antifluorite Li2S (Fm-3m), (111) surface, 9.9 Å film by PBE => surface energy 0.33 J/m²